First-principles data

Sn3S2Se2Te2 (P3m1, No. 156), on the lattice of Pt3S2Se2Te2 / rev-vdW-DF2 / density of states within about 0.2 eV of the Fermi energy: 0.367 states/eV per atom
Y3Al (Pm-3m) / GGA-PBEsol / density of states within about 0.2 eV of the Fermi energy: 1.189 states/eV per atom / average electron speed at the Fermi level: 3.044 10⁵ m/s / shear modulus (VRH average): 35.19 GPa / Young's modulus E in the Hill approximation: 86.47 GPa / elastic modulus C11: 90.15 GPa / elastic modulus C12: 34.56 GPa
RuIrW2 (Cmmm, No. 65) / HSE06 hybrid DFT / density of states within about 0.2 eV of the Fermi energy: 0.588 states/eV per atom
AlRh2CaSi (I4mm, No. 107), at 5 GPa / rMS-RPBEl / density of states within about 0.2 eV of the Fermi energy: 0.416 states/eV per atom